DFT results

monoclinic PdPt3B2 [Pm]
functional: DFT (PBEsol)
DOS within ~0.4 eV of E_F: 0.272 states/eV per atom
maximum phonon frequency at Γ (simulation cell): 671.2 cm^-1
mixing energy relative to Pd2B and Pt2B in the Pnnm structure: -13.27 meV atom⁻¹

orthorhombic RhPt3B4 [C222]
functional: r2SCAN+SOC
DOS within ~0.4 eV of E_F: 0.235 states/eV per atom

cubic PdGa [Pm-3m]
functional: hybrid DFT (HSE06)
DOS within ~0.4 eV of E_F: 0.303 states/eV per atom
maximum phonon frequency at Γ (simulation cell): 184.7 cm^-1

cubic Ru4Zn3NiP4 [P-43m]
functional: hybrid DFT (HSE06)
remark: doubtful
DOS within ~0.4 eV of E_F: 0.428 states/eV per atom

monoclinic CdAu2Ag6Zn3 [C2/m]
functional: SOGGA
DOS within ~0.4 eV of E_F: 0.271 states/eV per atom

tetragonal PtCu4 [I4/m]
functional: r2SCAN+rVV10
DOS within ~0.4 eV of E_F: 0.341 states/eV per atom

monoclinic Ti2Bi5Se12 [C2/m]
functional: rVV10
DOS within ~0.4 eV of E_F: 0.392 states/eV per atom

monoclinic Zr3Ti6CN2 [C2/m]
functional: AM05
DOS within ~0.4 eV of E_F: 0.719 states/eV per atom

monoclinic La4AsPBr4 [C2/m]
functional: BEEF-vdW
DOS within ~0.4 eV of E_F: 0.424 states/eV per atom
mixing energy relative to La2PBr2 and La2AsBr2 in the P-3m1 structure: 1.157 meV atom⁻¹

ScTiP [P4/nmm]
functional: r2SCAN+SOC
DOS within ~0.4 eV of E_F: 0.744 states/eV per atom

Ge2SnTe3S [Cm]
functional: hybrid DFT (HSE06)
DOS within ~0.4 eV of E_F: 0.235 states/eV per atom
mixing energy relative to Ge2SnTe4 and Ge2SnS4 in the C2/m structure: 13.32 meV atom⁻¹

trigonal PtSSe [P3m1], pressure: 6 GPa
functional: r2SCAN+rVV10
DOS within ~0.4 eV of E_F: 0.215 states/eV per atom

cubic Lu3AlO [Pm-3m]
functional: DFT (PBEsol)
DOS within ~0.4 eV of E_F: 0.597 states/eV per atom
maximum phonon frequency at Γ (simulation cell): 440.9 cm^-1

delta3-molybdenum mononitride
functional: BLYP
DOS within ~0.4 eV of E_F: 0.404 states/eV per atom

Ti5Ga [Cmmm]
functional: hybrid DFT (HSE06)
DOS within ~0.4 eV of E_F: 0.840 states/eV per atom

Ga5B3N6As2 [P3m1]
functional: DFT (r2SCAN)
DOS within ~0.4 eV of E_F: 0.064 states/eV per atom
elastic tensor component C11: 194.0 GPa
elastic tensor component C12: 179.3 GPa
elastic tensor component C13: 13.02 GPa
elastic tensor component C33: 96.23 GPa
elastic tensor component C44: -8.86 GPa

tetragonal W3NbSi8 [P4/mmm]
functional: DFT (PBEsol)
DOS within ~0.4 eV of E_F: 0.195 states/eV per atom
Hill-averaged shear modulus G_H: 180.5 GPa
Young's modulus (Voigt–Reuss–Hill average): 425.1 GPa
elastic tensor component C11: 375.7 GPa
elastic tensor component C12: 154.0 GPa
elastic tensor component C13: 101.8 GPa

tetragonal WCuAl [P4/nmm]
functional: hybrid DFT (HSE06)
DOS within ~0.4 eV of E_F: 0.258 states/eV per atom

orthorhombic MnIrPtAu [Pmmm]
functional: HSEsol
DOS within ~0.4 eV of E_F: 0.594 states/eV per atom
maximum local spin moment: 4.324 μ_B

monoclinic CaLaPd2As2 [C2/m]
functional: BEEF-vdW
DOS within ~0.4 eV of E_F: 0.411 states/eV per atom

orthorhombic LaNi4Si [Cmmm]
functional: DFT (r2SCAN)
DOS within ~0.4 eV of E_F: 0.586 states/eV per atom

orthorhombic Ag7AuSn2Sb2 [Fmm2]
functional: rMS-RPBEl
DOS within ~0.4 eV of E_F: 0.312 states/eV per atom

orthorhombic Hf2ZrGa3Al6 [Fmmm]
functional: rMS-RPBEl
DOS within ~0.4 eV of E_F: 0.313 states/eV per atom

SrCa3Sb4N4 [Cm]
functional: DFT (PBEsol)
DOS within ~0.4 eV of E_F: 0.136 states/eV per atom
maximum phonon frequency at Γ (simulation cell): 629.8 cm^-1
mixing energy relative to CaSbN and SrSbN in the P21/m structure: 10.09 meV atom⁻¹

rhombohedral TiO3 [R-3c], at the lattice parameters of IrO3
functional: hybrid DFT (HSE06)
DOS within ~0.4 eV of E_F: 0.170 states/eV per atom
electron spin polarization in an energy window around E_F: -100 %
maximum local spin moment: 0.690 μ_B

trigonal WMo2O8 [P-3m1]
functional: DFT (PBEsol)
DOS within ~0.4 eV of E_F: 0.270 states/eV per atom

monoclinic TaB2F8 [C2/m]
functional: mBEEF
remark: doubtful: a missing or small moment may come from starting with too little spin, or none
DOS within ~0.4 eV of E_F: 0.397 states/eV per atom

orthorhombic Cr3Pd2 [Fmmm]
functional: DFT (r2SCAN)
DOS within ~0.4 eV of E_F: 1.006 states/eV per atom

hexagonal ZrAuAl [P-6m2]
functional: DFT (PBEsol)
DOS within ~0.4 eV of E_F: 0.613 states/eV per atom
maximum phonon frequency at Γ (simulation cell): 335.8 cm^-1

tetragonal MoWFe6Si4 [I4/mmm]
functional: MS-B86bl
DOS within ~0.4 eV of E_F: 0.469 states/eV per atom
mixing energy relative to WFe3Si2 and MoFe3Si2 in the P4/mmm structure: -0.811 meV atom⁻¹

YSn [P21/m]
functional: hybrid DFT (HSE06)
DOS within ~0.4 eV of E_F: 0.443 states/eV per atom

trigonal Ga5AlN2Sb4 [P3m1]
functional: rVV10
DOS within ~0.4 eV of E_F: 0.161 states/eV per atom